Simulation summary

At the DFT (LDA) level, a (1 0 0) slab of monoclinic ordered Rb₀.₅K₀.₅SbS₂ (space group C2, no. 5) (19.0 Å film) shows an ionization potential of 4.97 eV.
According to mTASK, a (112̄0) slab of trigonal BaAlSnH (space group P3m1, no. 156) (4.6 Å film) has an ionization potential of 3.32 eV.
At the r2SCAN+rVV10 level, a sheet of AlCl3 (space group R-3) (1 layer) shows an ionization potential of 8.28 eV.
At the TASK level, a (112̄0) slab of trigonal BeZn₂Te₃ (space group P3m1, no. 156) (8.4 Å film) shows an ionization potential of 5.54 eV.
At the DFT (LDA) level, a (0 1 0) slab of monoclinic ordered Cs₀.₂Rb₀.₈F (space group C2/m, no. 12) (4.0 Å film) shows an ionization potential of 5.45 eV.
According to DFT-PBEsol, a (1 1 0) slab of orthorhombic Rb₂KOCl (space group Cmcm, no. 63) (3.9 Å film) has an ionization potential of 2.03 eV.
At the DFT-PBEsol level, a (0 0 1) slab of alpha-cristobalite germanium oxide (9.0 Å film) shows an ionization potential of 8.07 eV.
At the DFT-PBEsol level, a (101̄0) slab of hexagonal CaAuSb (space group P6₃mc, no. 186) (16.1 Å film) shows an ionization potential of 3.97 eV.